Calculated properties

Compound  Symmetry  System  Functional  Remark  Electron effective mass [m_e]  lab value
K2NaScF6  P4/mmm  -0.8% biaxial strain in the (110) plane  PBE  doubtful  4.20  -
trigonal YScGaN3  #156  -  r2SCAN  -  0.39  -
Hf2TiO6  P-3m1  -  PW91  -  2.00  -
tetragonal NaAgO  #139  -  PBE  -  0.53  -
trigonal Zn6Se5Te  #156  -  revPBE  -  0.10  -
SnBiSbTe4  -  atomically thin sheet  PBEsol  -  0.10  -
cubic AgTaO3 (silver tantalate)  #221  -  PBE  -  0.34  -
beta-tridymite silicon dioxide  #194  -  PBEsol  -  0.58  SiO2 (amorphous): electron mass = 0.5 m_e (film, tunnelling effective mass, thermally grown thin oxide, Fowler-Nordheim tunnelling)